Computed values

According to r2SCAN with HSE06 band edges, Na2PtSe2 (Cmc21) has a p-type pinning level above the valence band edge of -0.58 eV and an n-type doping limit (E_CBM − E_F) of 0.25 eV.

At the r2SCAN level, the (100) surface of ZrMoSi (Pnma) (ending in Si over Mo) shows an outward relaxation of surface Si atoms relative to the slab center of -0.07 Å.

At the r2SCAN level, a Gd2US5(001) slab (Pnma) (terminated by S over S and 2 S, from the bulk band edges) shows an electron affinity (EA) of 4.90 eV.

According to r2SCAN, a Ca4MgRh(001) slab (C2/c) (terminated by Ca over Ca and, on the other side, terminated by Ca over MgRh) has a mean surface excess energy per unit area of 0.70 J/m² and a mean surface stress (f_xx + f_yy)/2 (tension positive) of 0.4 N/m.